RPBE on rescaled rev-vdW-DF2 geometries run on single Mg_Si substitution in the top atomic plane of the Si-terminated (021) surface of C49-TiSi₂, axes a < c < b (remark: the same calculation in rev-vdW-DF2 missed its lab check on pure metals; the real surface would probably be partly covered by its own adatoms; metastable, as the impurity lies lower away from the site) finished: reaction energy ΔE for host + Mg(s) → Mg-substituted host + Si(s) = 0.16 eV, segregation energy ΔE_seg referenced to a like site 5.4 Å beneath the surface (negative values favour this site) = -1.11 eV